Crystal; Symmetry; Case; measured; Functional; Remark; Result
Al4As3P; P-43m; -; -; PBEsol; -; "harmonic mean of the directional hole effective masses 0.257 m₀; Hill-averaged shear modulus GH 40.92 GPa; Hill Young's modulus EH 104.0 GPa; frequency of the highest optical mode at Γ in the computed cell 395.0 cm-1; ΔE_mix vs. F4̄3m AlP and F4̄3m AlAs 5.043 meV per atom; νH 0.271"
rutile MgF2; P42/mnm; +1% uniaxial strain along [001]; -; PBE; -; harmonic mean of the directional hole effective masses 3.116 m₀
TiSiC2; P3m1; -2% uniaxial strain along [0001]; -; LDA; -; "harmonic mean of the directional hole effective masses 0.295 m₀; strain-induced change in total energy 1.454 meV per atom; uniaxial normal stress (compression negative) -1.888 GPa"
pyrite FeS2; Pa-3; -; -; PBE; doubtful; harmonic mean of the directional hole effective masses 5.789 m₀
ScAgSe2; P-3m1; -0.75% biaxial strain in the (0001) plane; -; LDA; doubtful: the gap is so narrow that the bands may be inverted; harmonic mean of the directional hole effective masses 0.229 m₀
ordered AlAs₀.₅Sb₀.₅; P4̄m2; at 1 GPa; -; RPBE; -; harmonic mean of the directional hole effective masses 0.208 m₀
CuAu-ordered Ga₀.₅Al₀.₅N; -; biaxial ε∥ = +2.4%, (001) plane; -; LDA; doubtful; harmonic mean of the directional hole effective masses 0.572 m₀
KO₂Y; R3̄m; -; -; PBEsol; -; "harmonic mean of the directional hole effective masses 1.029 m₀; Hill-averaged shear modulus GH 54.04 GPa; Hill Young's modulus EH 134.6 GPa; stiffness matrix element C11 203.0 GPa; stiffness matrix element C12 56.26 GPa"
AsMgNa; P4/nmm; biaxial ε∥ = +2%, (001) plane; -; LDA; -; "harmonic mean of the directional hole effective masses 0.250 m₀; strain-induced change in total energy 3.850 meV per atom; mean biaxial stress (tension positive) 1.390 GPa"
zinc-blende GaP; -; -; hole mass 0.5 m_e (298 K); r²SCAN; -; harmonic mean of the directional hole effective masses 0.224 m₀
C₄Si₃Ti; P4̄m2; (001)-plane biaxial strain: +2%, cell clamped out of plane; -; GFN1-xTB (tight binding); -; "harmonic mean of the directional hole effective masses 1.352 m₀; strain-induced change in total energy 11.84 meV per atom; mean biaxial stress (tension positive) 8.054 GPa"
Al₂InN₄Sc; P4mm; -; -; r²SCAN; -; harmonic mean of the directional hole effective masses 0.559 m₀
β-cristobalite O₂Si; I4̄2d; at 2 GPa; -; r²SCAN; doubtful; harmonic mean of the directional hole effective masses 5.582 m₀
rock-salt CaO; Fm3̄m; -0.8% uniaxial deformation along [111]; -; PBE; -; "harmonic mean of the directional hole effective masses 0.864 m₀; strain-induced change in total energy 0.543 meV per atom; uniaxial normal stress (compression negative) -1.441 GPa"
CCdS₃; R3̄c; -; -; PBEsol; -; "harmonic mean of the directional hole effective masses 0.882 m₀; Hill-averaged shear modulus GH 18.76 GPa; Hill Young's modulus EH 50.49 GPa; stiffness matrix element C11 102.5 GPa; stiffness matrix element C12 52.68 GPa"
B3 BeTe; -; ε = +1% along [111], all other strain components zero; -; PBE+SOC; -; harmonic mean of the directional hole effective masses 0.261 m₀
ordered Sc₀.₅In₀.₅N; P4̄m2; -; -; PBE; -; harmonic mean of the directional hole effective masses 1.123 m₀
InAl2BN4; P-42m; +2% uniaxial strain along [001]; -; PBEsol; -; "harmonic mean of the directional hole effective masses 0.534 m₀; Hill-averaged shear modulus GH 115.8 GPa; Hill Young's modulus EH 292.1 GPa; stiffness matrix element C11 303.9 GPa; stiffness matrix element C12 169.2 GPa"
ClH₃Li₄; Pm3̄m; -; -; r2SCAN+rVV10; doubtful; harmonic mean of the directional hole effective masses 1.541 m₀
tetragonal PbTiO3; P4mm; -; -; PBE; doubtful: it relaxed to a cell whose proportions differ from the given one's by over 8%; harmonic mean of the directional hole effective masses 0.594 m₀
antifluorite Na₂Se; -; at 2 GPa; -; vdW-DF; doubtful; harmonic mean of the directional hole effective masses 0.842 m₀
BaCO₃; R3m; +1.5% uniaxial deformation along [0001]; -; PBE; doubtful; harmonic mean of the directional hole effective masses 2.422 m₀
BeS₂Zn; P3m1; +1% uniaxial deformation along [0001]; -; PBEsol; -; "harmonic mean of the directional hole effective masses 0.539 m₀; strain-induced change in total energy 0.807 meV per atom; uniaxial normal stress (compression negative) 1.687 GPa"
AsB₂Sb; R3m; -3% uniaxial deformation along [0001]; -; LDA; -; "harmonic mean of the directional hole effective masses 0.235 m₀; strain-induced change in total energy 13.08 meV per atom; uniaxial normal stress (compression negative) -9.206 GPa"
MgZnSe2; R-3m; +2.25% shear strain between [11-20] and [0001]; -; GLLB-SC; doubtful; harmonic mean of the directional hole effective masses 0.571 m₀
fluorite CdF₂; Fm3̄m; at 12 GPa; -; LDA; -; harmonic mean of the directional hole effective masses 2.719 m₀
AlB₂N₃; I4̄m2; -; -; PBE; doubtful; harmonic mean of the directional hole effective masses 0.794 m₀
zinc-blende ZnS; F-43m; +1.5% biaxial strain in the (001) plane; unstrained ZnS (zincblende, F-43m): hole mass 0.59 m_e (300 K); PBE; -; "harmonic mean of the directional hole effective masses 0.368 m₀; strain-induced change in total energy 2.447 meV per atom; mean biaxial stress (tension positive) 1.272 GPa"
antifluorite Na₂O; -; -3% uniaxial deformation along [001]; -; LAK; doubtful; harmonic mean of the directional hole effective masses 1.714 m₀
AuO₂Sc; P6₃/mmc; -; -; revTPSS; -; harmonic mean of the directional hole effective masses 0.645 m₀
wurtzite AlN; P63mc; +1% biaxial strain in the (0001) plane; -; WC; -; harmonic mean of the directional hole effective masses 0.648 m₀
ordered Na₀.₇₅Li₀.₂₅Br; Pm3̄m; -; -; PBE+D3(BJ); -; harmonic mean of the directional hole effective masses 0.943 m₀